Calculated properties

[r²SCAN on r²SCAN+rVV10 geometries] organosilicate glass (SiCOH) with CH3/Si = 1/3 (Si30C10O55H30 model), reaction Si-O + H2 → Si-H + H-O of one molecule with one Si-O bond, site selected as typical, Si–O distance 1.61 Å, first shell of 4 O for the attacked Si and 2 Si for the leaving O, Si–O–Si = 142° (remark: not checked against measurements; the glass is a bond-switching model): energy of the unreacted molecule adjacent to the bond vs. the isolated molecule and guest-free glass = -0.03 eV
[rev-vdW-DF2 on r²SCAN+rVV10 geometries] amorphous SiO2 with one OH group to six Si (modelled as Si36O75H6), reaction Si-OH + NH3 → Si-NH2 + H2O of one molecule with one Si-OH bond, at one 1.61 Å bond picked for a low transition state, with the attacked Si bonded to 4 O, and the leaving O to 1 H and 1 Si at an angle of 125° to the bond (remark: not checked against measurements; the glass is a bond-switching model; other bonds change too): energy of the unreacted molecule adjacent to the bond vs. the isolated molecule and guest-free glass = -0.25 eV
[rev-vdW-DF2 on r²SCAN+rVV10 geometries] H-containing amorphous SiOCN (11 at.% H, simulated as Si40O40N18C10H14), reaction Si-C + H2 → Si-H + H-C of one molecule with one Si-C bond, at one 1.99 Å bond picked for a low transition state, with the attacked Si bonded to 2 O, 1 N and 1 C, and the leaving C to 4 Si at angles of 101°, 109° and 119° to the bond (remark: not checked against measurements; the glass is a bond-switching model): energy of the unreacted molecule adjacent to the bond vs. the isolated molecule and guest-free glass = -0.15 eV
[r²SCAN+rVV10] Si2N2O (amorphous), reaction Si-O + H2O → Si-OH + H-O of one molecule with one Si-O bond, attack at the Si of one SiO3N1 unit, 1.63 Å bond picked for low saddle-point energy, leaving O shared by 2 Si with a bridging angle of 122° (remark: not checked against measurements; a learned potential made the glass): energy of the unreacted molecule adjacent to the bond vs. the isolated molecule and guest-free glass = -0.70 eV
[PBE0-D3(BJ) on r²SCAN+rVV10 geometries] OSG (SiCOH) with two methyl groups per three Si atoms (modeled as Si27C18O45H54), reaction Si-O + H2S → Si-SH + H-O of one molecule with one Si-O bond, attack at the Si of one SiO3C1 unit, 1.63 Å bond picked for low saddle-point energy, leaving O shared by 2 Si with a bridging angle of 140° (remark: not checked against measurements; the glass is a bond-switching model): energy of the unreacted molecule adjacent to the bond vs. the isolated molecule and guest-free glass = -0.42 eV
[r²SCAN+rVV10] hydrogenated amorphous silicon carbon nitride (SiCN:H) with 39 at.% H (model composition Si36N22C28H54), reaction Si-H + H2O → Si-OH + H2 of one molecule with one Si-H bond, at one 1.48 Å bond picked for a low product, with the attacked Si bonded to 2 H, 1 N and 1 C, and the leaving H to 1 Si (remark: not checked against measurements; the glass is a bond-switching model): energy of the unreacted molecule adjacent to the bond vs. the isolated molecule and guest-free glass = -0.40 eV
[PBE0-D3(BJ) on r²SCAN+rVV10 geometries] SiO2 glass of ordinary density modelled by the bond-switching method, reaction Si-O + HF → Si-F + H-O of one molecule with one Si-O bond, one bond chosen for product stability, 1.64 Å long, coordination 4 O at the attacked Si and 2 Si at the leaving O, angle at that O 143° (remark: not checked against measurements; the glass is a bond-switching model): energy of the unreacted molecule adjacent to the bond vs. the isolated molecule and guest-free glass = -0.32 eV
[r²SCAN on r²SCAN+rVV10 geometries] hydrogenated amorphous silicon carbide (a-SiC:H, 42 at.% H, Si40C44H60 cell), reaction Si-H + H2 → Si-H + H2 of one molecule with one Si-H bond, single representative site, d(Si–H) = 1.5 Å, attacked Si coordination: 1 H + 3 C, leaving H coordination: 1 Si (remark: not checked against measurements; the glass is a bond-switching model): energy of the unreacted molecule adjacent to the bond vs. the isolated molecule and guest-free glass = 0.55 eV
[r²SCAN+rVV10] FSG (SiOF) with 7 at.% F (modeled as Si36F8O68), reaction Si-F + H2 → Si-H + HF of one molecule with one Si-F bond, one 1.58 Å bond taken as typical, bond lengths at the attacked Si: 1.58 Å to F and 1.61, 1.61, 1.61 Å to O, outgoing F attached to 1 Si (remark: not checked against measurements; the glass is a bond-switching model): energy of the unreacted molecule adjacent to the bond vs. the isolated molecule and guest-free glass = -0.12 eV
[PBE0-D3(BJ) on r²SCAN+rVV10 geometries] borophosphosilicate glass with three B and two P to 14 Si (modelled as Si28B6P4O75), reaction Si-O + H2O → Si-OH + H-O of one molecule with one Si-O bond, at one 1.62 Å bond picked for a low transition state, with the attacked Si bonded to 4 O, and the leaving O to 2 Si at an angle of 133° to the bond (remark: not checked against measurements; the glass is a bond-switching model): energy of the unreacted molecule adjacent to the bond vs. the isolated molecule and guest-free glass = -0.91 eV
[r²SCAN on r²SCAN+rVV10 geometries] phosphosilicate glass with one P to eight Si (modelled as Si32P4O74), reaction Si-O + H2O → Si-OH + H-O of one molecule with one Si-O bond, at one 1.6 Å bond picked as typical, with the attacked Si bonded to 4 O, and the leaving O to 2 Si at an angle of 161° to the bond (remark: not checked against measurements; the glass is a bond-switching model): energy of the unreacted molecule adjacent to the bond vs. the isolated molecule and guest-free glass = -0.25 eV
[PBE0-D3(BJ) on r²SCAN+rVV10 geometries] hydrogenated amorphous silicon nitride (SiN:H) with 20% H (modelled as Si44N62H26), reaction Si-N + H2 → Si-H + H-N of one molecule with one Si-N bond, at one 1.88 Å bond picked for a low transition state, with the attacked Si bonded to 4 N, and the leaving N to 3 Si at angles of 119° and 129° to the bond (remark: not checked against measurements; the glass is a bond-switching model; counted from a lower form of the glass): energy of the unreacted molecule adjacent to the bond vs. the isolated molecule and guest-free glass = 0.20 eV
[PBE0-D3(BJ) on r²SCAN+rVV10 geometries] amorphous Hf2Si2O5N2, reaction Hf-N + NH3 → Hf-NH2 + H-N of one molecule with one Hf-N bond, at one 2.01 Å bond picked for a low transition state and for a low product, with the attacked Hf bonded to 4 O and 2 N, and the leaving N to 2 Si and 1 Hf at angles of 121° and 138° to the bond (remark: not checked against measurements; a learned potential made the glass; other bonds change too; the search is unsure in glasses with a metal): energy of the unreacted molecule adjacent to the bond vs. the isolated molecule and guest-free glass = -1.45 eV
[rev-vdW-DF2 on r²SCAN+rVV10 geometries] organosilicate glass (SiCOH) with 25% of its bridges as Si-CH2-Si (Si32C16O48H32 model), reaction Si-O + H2O → Si-OH + H-O of one molecule with one Si-O bond, site selected as typical, Si–O distance 1.63 Å, first shell of 4 O for the attacked Si and 2 Si for the leaving O, Si–O–Si = 144° (remark: not checked against measurements; the glass is a bond-switching model): energy of the unreacted molecule adjacent to the bond vs. the isolated molecule and guest-free glass = -0.39 eV